BaMg3La2 (P4/mmm), -1.5% uniaxial strain along [110]
functional: r²SCAN
remark: without LO-TO splitting
highest zone-center phonon frequency: 205 cm⁻¹

orthorhombic Y2Si3Al3 (Pmmm)
functional: HSE06
remark: without LO-TO splitting
highest zone-center phonon frequency: 309 cm⁻¹

trigonal TiCuAl3 (P3m1)
functional: PET-MAD-S 1.6 (machine-learned potential)
remark: without LO-TO splitting
highest zone-center phonon frequency: 378 cm⁻¹

orthorhombic CaLaZn4 (Imm2)
functional: PET-OMat-S (machine-learned potential)
remark: without LO-TO splitting
highest zone-center phonon frequency: 175 cm⁻¹

rhombohedral InAl6P6As (R3m)
functional: HSE06
remark: without LO-TO splitting
highest zone-center phonon frequency: 487 cm⁻¹

rhombohedral ordered Mg0.2Cd0.8S0.4Te0.6 (R3m)
functional: PBEsol
remark: without LO-TO splitting
highest zone-center phonon frequency: 357 cm⁻¹

rhombohedral TaTe2H (R3m)
functional: PET-OMAD-S+D3(BJ) (machine-learned potential)
remark: without LO-TO splitting
highest zone-center phonon frequency: 1058 cm⁻¹

infinite-layer CaFeO2 (P4/mmm), at the lattice parameters of CaCuO2
functional: MACE-MPA-0 (machine-learned potential)
remark: without LO-TO splitting
highest zone-center phonon frequency: 528 cm⁻¹